DFT results

Task: estimate the DFT-PBEsol result for a single Zr atom adsorbed at the B step edge (triangular microfacet) of Ru(0001).
Answer: energy at the step's foot relative to the terrace -0.733 eV